hexagonal zinc(II) sulfide, P(S) defect, on 1 of 18 sublattice sites / r2SCAN / lattice constant a 3.798 Å / lattice constant c 6.273 Å / mean distance from the doped site to its 4 nearest neighbours 2.310 Å / change in volume per atom 0.149 %